First-principles data

We ran transition-state theory on r2SCAN+rVV10 on a single Cr adatom at a B step (with a triangular microfacet) of Ag(111) (remark: this method missed its lab check on barriers) and found that its hopping rate per path along the step edge, at its foot, at 25 °C is 1.1e+08 s⁻¹, its hopping rate per path along the step edge, at its foot, at 100 °C is 8.1e+08 s⁻¹, its hopping rate per path along the step edge, at its foot, at 250 °C is 7.6e+09 s⁻¹ and its hopping rate per path along the step edge, at its foot, at 400 °C is 2.6e+10 s⁻¹.